Simulation summary

When the surface reaction SiHCl_ads → SiCl_ads + H_ads on single-crystal Ru(0001) is calculated with rev-vdW-DF2 (remark: this method missed its lab check), the forward barrier Ea,fwd, referenced to the adsorbed reactant is 0.01 eV.
We ran rev-vdW-DF2 on the reaction CHCN* → CH* + CN* on Mo(110) (remark: this method missed its lab check) and found that its forward barrier Ea,fwd, referenced to the adsorbed reactant is 0.45 eV.